| formula | space group | system | method | remark | result |
|---|---|---|---|---|---|
| Cd1 F3 Li1 | Pm-3m | - | PBEsol | - | volume 16.5 Å³/atom |
| ordered Si0.125Ge0.875 | P-43m | +2% biaxial strain parallel to (110) | GFN1-xTB (tight binding) | without LO-TO splitting | highest zone-center phonon 295 cm-1 |